Computed values

## t-HfO2:Gd (P42/nmc) with 6.25% Gd on the cation sublattice and 1.56% charge-compensating V_O on the O sublattice, clamped to the polar phase's (001) plane at 0% biaxial strain, in its own lowest orientation, one quasi-random Hf30Gd2O63 cell
r2SCAN+rVV10 results
remark: the tetragonal cell is distorted, and is tetragonal only on average
mean Gd charge state from Bader partitioning, positive for electron loss: 2.22 e
mean Hf charge state from Bader partitioning, positive for electron loss: 2.73 e
mean O charge state from Bader partitioning, positive for electron loss: -1.37 e

## polar orthorhombic (Pca21) Hf0.5Zr0.5O2 with Gd on 6.25% of the cation sites and compensating vacancies on 1.56% of the O sites, (001) film at -2% biaxial strain, one quasi-random Hf15Zr15Gd2O63 cell
r2SCAN+rVV10 results
mean Gd charge state from Bader partitioning, positive for electron loss: 2.19 e
mean Hf charge state from Bader partitioning, positive for electron loss: 2.72 e
mean Zr charge state from Bader partitioning, positive for electron loss: 2.68 e
mean O charge state from Bader partitioning, positive for electron loss: -1.36 e